Simulation summary

Crystal  Space group  Theory  Mean distance d_avg of the 8 nearest atoms from the Ge site [Å]
Hf2ZrGeO8  Cm, monoclinic  DFT-PBE  2.282